First-principles data

Ti2PtPdGa2 in P-6m2, at 12 GPa by GGA-PBEsol -> lowest zone-center optical phonon frequency (negative if imaginary) 67.12 cm^-1
KAgPbF6 in P312 by SevenNet-0 (machine-learned potential) -> lowest zone-center optical phonon frequency (negative if imaginary) 31.02 cm^-1
RbReCl6 in R-3 by r²SCAN -> lowest zone-center optical phonon frequency (negative if imaginary) 45.22 cm^-1
Ga5P3Sb2 in R3m by GGA-PBEsol -> lowest zone-center optical phonon frequency (negative if imaginary) 36.05 cm^-1
Sn3NO4F3 in R3, at 2.5 GPa by r²SCAN -> lowest zone-center optical phonon frequency (negative if imaginary) 50.89 cm^-1
ZrNbNiSi3 in Amm2 by PET-OMat-S (machine-learned potential) -> lowest zone-center optical phonon frequency (negative if imaginary) 126.1 cm^-1
FeCo4Ga3 in P4/mmm by MACE-MPA-0 (machine-learned potential) -> lowest zone-center optical phonon frequency (negative if imaginary) 98.60 cm^-1
Al3P2As in P6_3mc by PET-MAD-S 1.6+D3(BJ) (machine-learned potential) -> lowest zone-center optical phonon frequency (negative if imaginary) 51.58 cm^-1, average κL at 300 K 61.89 W/m·K, in-plane (⊥ c) lattice thermal conductivity at 300 K 71.82 W/m·K, lattice thermal conductivity κL along c at 300 K 42.03 W/m·K, average lattice thermal conductivity of the isotopically pure crystal at 300 K 61.89 W/m·K